Task: estimate the HSE result for Hf2GaC [R-3m] (+0.75% uniaxial strain along [11-20]).
Answer: mean density of states in a window of roughly ±0.2 eV centred on EF 0.231 states/eV per atom, average Fermi velocity 6.619 10⁵ m/s, elastic strain energy 0.734 meV atom⁻¹ and uniaxial tensile stress (negative in compression) 1.893 GPa

Task: estimate the r2SCAN+SOC result for orthorhombic ZnPt2In [Pmm2] (biaxially strained by +1% in the (010) plane, cell otherwise fixed).
Answer: mean density of states in a window of roughly ±0.2 eV centred on EF 0.269 states/eV per atom, average Fermi velocity 10.35 10⁵ m/s, elastic strain energy 3.618 meV atom⁻¹ and average in-plane stress (σxx + σyy)/2 (tensile > 0) 3.461 GPa

Q: What does LDA (VWN) give for trigonal MgIr2Sn2 [P-3m1] ((11-20) plane strained biaxially by +1.5%)?
A: The mean density of states in a window of roughly ±0.2 eV centred on EF is 0.407 states/eV per atom.

Task: estimate the MVS result for δ-Pd2Al3.
Answer: mean density of states in a window of roughly ±0.2 eV centred on EF 0.219 states/eV per atom

Q: What does BEEF-vdW give for orthorhombic Sr2AgAl [Amm2]?
A: The mean density of states in a window of roughly ±0.2 eV centred on EF is 0.868 states/eV per atom and the average Fermi velocity is 3.897 10⁵ m/s.

Task: estimate the rSCAN result for rhombohedral AgCuBr6 [R-3].
Answer: mean density of states in a window of roughly ±0.2 eV centred on EF 1.027 states/eV per atom

Q: What does LDA give for tetragonal Cu2VS4 [P-42m] ((001) plane strained biaxially by +1.6%)?
A: The mean density of states in a window of roughly ±0.2 eV centred on EF is 0.718 states/eV per atom, the elastic strain energy is 3.602 meV atom⁻¹ and the average in-plane stress (σxx + σyy)/2 (tensile > 0) is 1.791 GPa.

Q: What does WC give for orthorhombic ordered Ta0.5Nb0.5P [Pmm2]?
A: The mean density of states in a window of roughly ±0.2 eV centred on EF is 0.113 states/eV per atom.

Q: What does HSE give for rhombohedral Mo2W5 [R-3m]?
A: The mean density of states in a window of roughly ±0.2 eV centred on EF is 0.341 states/eV per atom.

Q: What does GGA-PBEsol give for AgInS2 [R3m]?
A: The mean density of states in a window of roughly ±0.2 eV centred on EF is 0.172 states/eV per atom and the average Fermi velocity is 2.753 10⁵ m/s.

Q: What does GGA-PBEsol give for tetragonal ZrTaSn [P4/nmm]?
A: The mean density of states in a window of roughly ±0.2 eV centred on EF is 0.504 states/eV per atom, the elastic stiffness coefficient c11 is 156.9 GPa, the elastic stiffness coefficient c12 is 177.5 GPa, the elastic stiffness coefficient c13 is 93.57 GPa, the elastic stiffness coefficient c33 is 253.8 GPa and the elastic stiffness coefficient c44 is 56.96 GPa.

Task: estimate the LDA result for PbSi4C [Imm2] (-3.6% uniaxial strain along [010]).
Answer: mean density of states in a window of roughly ±0.2 eV centred on EF 0.278 states/eV per atom, elastic strain energy 10.19 meV atom⁻¹ and uniaxial tensile stress (negative in compression) -4.957 GPa

Task: estimate the LDA+SOC result for Mo3Cu [Pm-3n].
Answer: mean density of states in a window of roughly ±0.2 eV centred on EF 0.774 states/eV per atom

Q: What does r²SCAN give for orthorhombic HfTi2NbN4 [Pmm2]?
A: The mean density of states in a window of roughly ±0.2 eV centred on EF is 0.428 states/eV per atom.

Q: What does r2SCAN-L give for MnCo2Al [Fm-3m]?
A: The mean density of states in a window of roughly ±0.2 eV centred on EF is 0.527 states/eV per atom, the average Fermi velocity is 1.765 10⁵ m/s, the spin polarisation in the vicinity of the Fermi level is 70.57 % and the max. atomic spin moment ms is 2.741 Bohr magnetons.

Task: estimate the vdW-DF2 result for NbW3 [Fm-3m].
Answer: mean density of states in a window of roughly ±0.2 eV centred on EF 0.447 states/eV per atom and average Fermi velocity 7.611 10⁵ m/s

Q: What does GGA-PBEsol give for monoclinic VMoSi4 [C2/m]?
A: The mean density of states in a window of roughly ±0.2 eV centred on EF is 0.352 states/eV per atom, the G_VRH is 160.9 GPa, the E_VRH is 381.2 GPa, the ħω_p (directional average) is 3.555 eV, the mean ρ0 × λ over crystal directions is 16.92 10⁻¹⁶ Ω m² and the VRH Poisson's ratio is 0.185.

Task: estimate the HISS+SOC result for hexagonal Pt3Ni3Ge2Si [P-62m].
Answer: mean density of states in a window of roughly ±0.2 eV centred on EF 0.196 states/eV per atom

Q: What does BLYP give for cubic V2MoCr [Fm-3m] (uniaxially strained by -0.75% along [110])?
A: The mean density of states in a window of roughly ±0.2 eV centred on EF is 0.852 states/eV per atom, the average Fermi velocity is 5.137 10⁵ m/s, the elastic strain energy is 0.318 meV atom⁻¹ and the uniaxial tensile stress (negative in compression) is -0.851 GPa.

Q: What does MS-PBEl give for rhombohedral In2Au3Sb5 [R3m]?
A: The mean density of states in a window of roughly ±0.2 eV centred on EF is 0.583 states/eV per atom.

Task: estimate the HSE03 result for orthorhombic Sn4GePb3 [Pmm2].
Answer: mean density of states in a window of roughly ±0.2 eV centred on EF 0.151 states/eV per atom

Q: What does vdW-DF-cx give for orthorhombic Ag2IrCuAl2 [F222]?
A: The mean density of states in a window of roughly ±0.2 eV centred on EF is 0.286 states/eV per atom.

Task: estimate the SCAN+rVV10 result for triclinic CuInPbTe3Se [P1] (in the CuInSnTe3Se lattice).
Answer: mean density of states in a window of roughly ±0.2 eV centred on EF 0.186 states/eV per atom

Task: estimate the r²SCAN result for tetragonal Y3Mg2Al [P4/mmm].
Answer: mean density of states in a window of roughly ±0.2 eV centred on EF 0.839 states/eV per atom, ħω_p (directional average) 3.050 eV, Drude ħω_p (ab-plane component) 3.136 eV, intraband plasma energy for polarisation parallel to the c axis 2.869 eV, mean ρ0 × λ over crystal directions 18.63 10⁻¹⁶ Ω m² and basal-plane resistivity scaling figure of merit (ρ0λ) 16.75 10⁻¹⁶ Ω m²